Sc$_{5}$YS$_{6}$(010) surface [C2/m], 16.5 Å film | DFT (LDA) | calculated band gap E$_{g}$: 0.0 eV
Ir$_{5}$MoTi$_{4}$(110) surface [P4/mmm], 4.0 Å film | hybrid DFT (HSE06) | calculated band gap E$_{g}$: 0.0 eV
Ti5Nb [Amm2] | hybrid DFT (HSE06) | calculated band gap E$_{g}$: 0.0 eV
Zr3Co2Ga4 [C2/m], (010) surface, 8.1 Å film | hybrid DFT (HSE06) | calculated band gap E$_{g}$: 0.0 eV